DFT results

Calculations on Ca1 F2 (P4_2/mnm, #136) with PBEsol yield a min. optical phonon freq. at Γ (imag. as negative) of 41.55 cm⁻¹, an isotropic average of the lattice thermal conductivity tensor at 300 K of 8.103 W m-1 K-1, a κL perpendicular to c at 300 K of 6.748 W m-1 K-1, a c-axis phonon thermal conductivity κph at T = 300 K of 10.81 W m-1 K-1 and a direction-averaged lattice contribution to the thermal conductivity at 300 K with every element isotopically pure of 8.130 W m-1 K-1. In experiments on Ca1 F2 (Fm-3m), the thermal conductivity is 9.7 W/(m K) and the thermal conductivity is 10 W/(m K) (300 K). With PBEsol, we obtain for NaCa2TaO5 (Immm) a min. optical phonon freq. at Γ (imag. as negative) of -99.08 cm⁻¹, a relative permittivity εr (electronic contribution, averaged over directions) of 3.999 and a static refractive index n(0) averaged over directions of 2.000. With PET-OMat-S (machine-learned potential), we obtain for Ca2 La4 N1 O1 Sn2 (I4/mmm, #139) a min. optical phonon freq. at Γ (imag. as negative) of 49.87 cm⁻¹. Calculations on Hg1 S3 Zn2 (R3m, #160) with PET-OMat-S+D3(BJ) (machine-learned potential) yield a min. optical phonon freq. at Γ (imag. as negative) of 35.03 cm⁻¹, an isotropic average of the lattice thermal conductivity tensor at 300 K of 2.330 W m-1 K-1, a κL perpendicular to c at 300 K of 2.897 W m-1 K-1, a c-axis phonon thermal conductivity κph at T = 300 K of 1.195 W m-1 K-1 and a direction-averaged lattice contribution to the thermal conductivity at 300 K with every element isotopically pure of 2.401 W m-1 K-1. With CHGNet 0.3.0 (machine-learned potential), we obtain for O5 Se1 Ti6 (P-62m, #189) (-2% biaxial strain parallel to (10-10)) a min. optical phonon freq. at Γ (imag. as negative) of 25.19 cm⁻¹. With MACE-MPA-0 (machine-learned potential), we obtain for Ca1 Pd1 Zn6 (P4/mmm, #123) a min. optical phonon freq. at Γ (imag. as negative) of 38.37 cm⁻¹. Calculations on Cu3 Mo2 Ni1 (P-6m2, #187) with r2SCAN yield a min. optical phonon freq. at Γ (imag. as negative) of 58.11 cm⁻¹. With PET-MAD-S 1.6 (machine-learned potential), we obtain for tetragonal AgGaS2 (-1.5% strain applied along the [001] axis) a min. optical phonon freq. at Γ (imag. as negative) of 38.58 cm⁻¹.